First-principles data

When Y2Mg7S10 in P-1 is calculated with HSE, the theoretical band gap is 3.4 eV.
When orthorhombic Ni3La3SbAs2 in Cmcm is calculated with GGA-PBE, the energy of formation is -1.0 eV/atom.
When rocksalt ScSe is calculated with GGA-PBE, the theoretical band gap is 0.0 eV.
When MnCu in Pnma is calculated with r²SCAN, the energy of formation is -0.1 eV/atom.